First-principles data

formula, system, theory, remark, result
gas-phase reaction [SbF3]2 → 2 SbF3, -, a collision-limit estimate on CCSD(T)//PBE0-D3(BJ), not checked against measurements; the dimer is a loose pair, "maximum possible log10 k∞ at 200 °C, k∞ in s⁻¹ 12.5"
homogeneous gas reaction in which IrCl(CO)2 oxidatively adds Si2H6 to afford Ir(SiH3)2Cl(CO)2, -, r²SCAN-D4//ωB97X-D3(BJ), the same calculation in ωB97M-V missed its lab check on transition metals' reaction enthalpies, ΔrH(298 K) -146.5 kJ/mol
rutile-structured TiO2 with Ti-site co-substitution of 1 Zn and 2 Sb per 8-f.u. supercell, "lowest arrangement found, stress-free, space group Imm2", DD-PBE0 on r²SCAN+rVV10 geometries, not checked against measurements, calculated Eg 3.5 eV
α-cristobalite SiO2(101) surface with 4.9 single silanol groups per nm², "ordered monolayer of the aminosilane C15H36N2Si (O-H* + R-SiMe2(NMe2) → O-SiMe2R* + HNMe2, R = 11-aminoundecyl), 2.45 molecules per nm², 2 per cell", BEEF-vdW on rev-vdW-DF2 geometries, this kind of calculation missed its lab check; such changes were mostly too negative, coating-induced work function change Δφ from the vacuum level shift under flat-band conditions -1.49 eV
Mn substituting for Cu at the (101)[010] symmetric tilt grain boundary in θ-CuAl2, 1.08 solute atoms per nm², r²SCAN + Landauer transport, this method missed its lab check on pure metals' clean boundaries; a lower structure of the clean boundary exists; the solute hardly binds there; the solute's site lies off the boundary plane; what a magnetic solute adds depends strongly on the functional; the functionals differ on the solute's moment; may not be converged, RA of the spin-up channel alone 1.40 fΩ m²; RA of the spin-down channel alone 1.64 fΩ m²
GeF2Br⁻(g) → GeFBr(g) + F⁻(g), -, ωB97M-V//ωB97X-D3(BJ), not checked against measurements, dissociation energy at 0 K 3.57 eV
adsorbate-free Ru (0001) facet, "N atom (in C8H24N4Ta; bonded to 2 C and Ta, and to Ru of the surface; one of 3 alike) of the adsorbed product of the step Ta(NMe2)5 → Ta(NMe2)4* + NMe2*, coverage 0.99 per nm²", PBEsol ΔSCF on r²SCAN+rVV10 geometries, not checked against measurements; the product may have lower forms, "shift in nitrogen 1s binding energy from the mean value for inequivalent nitrogen atoms bonded to 2 C and Ta in gaseous pentakis(dimethylamino)tantalum, after addition of the adsorbate-free surface's work function 1.34 eV"
In-Ga-O in the amorphous phase (In:Ga at. ratio 1:1), metal with a share of the trapped electrons at an O vacancy holding one H (charge -1; with two electrons trapped on metals), r²SCAN ΔSCF, "not checked against measurements; a learned potential made the glass; without the cell's charged background, about 0.2 eV higher per unit of positive charge; some sites may ionize in a larger cell; most sites are probably less stable than at charge +1", "Ga 2p core-level shift (CLS) averaged over 4 Ga sites and referenced to the mean Ga binding energy in the defect-free film -0.42 eV; lowest Ga 2p binding energy shift among 4 Ga sites with respect to the Ga average in the defect-free film -0.47 eV; shift in Ga 2p core-electron binding energy (ΔCEBE) from the Ga average of the film without defects, maximum of 4 gallium sites -0.33 eV; In 3d core-level shift (CLS) averaged over 13 In sites and referenced to the mean In binding energy in the defect-free film -0.50 eV; lowest In 3d binding energy shift among 13 In sites with respect to the In average in the defect-free film -1.08 eV; shift in In 3d core-electron binding energy (ΔCEBE) from the In average of the film without defects, maximum of 13 indium sites -0.15 eV"